Calculated properties

Within rev-vdW-DF2, the reaction MoH(NH2)Cp2* → MoHCp2* + NH2* on Mo/N-terminated β-Mo2N(001) is found to have a Mo-N distance in the transition state (breaking bond) of 2.78 Å, a magnitude of the transition state's imaginary frequency (rigid slab) of 289 cm-1, a net Bader charge on the adsorbate in the transition state of -1.27 e and a zero-point correction to the forward barrier of -0.07 eV.